- BuNH2 adsorbed on β-Si3N4(0001) with 6.0 NH2 and 6.0 NH per nm², coverage 0.67 × 10¹⁴ cm⁻², molecular state: r²SCAN+rVV10 nearest nonbonded approach of adsorbate H to surface N 2.48 Å
- CoCp(CO)2 adsorbed on AlN(0001), with NH2 on three in four of the top Al atoms and NH3 on the rest, coverage 1.00 × 10¹⁴ cm⁻², molecular state: r²SCAN+rVV10 (remark: the slab has an unscreened polarization field) nearest nonbonded approach of adsorbate H to surface N 2.50 Å, largest change in Co-C bond length on adsorption 0.044 Å, largest adsorption-induced change in C-C bond length 0.035 Å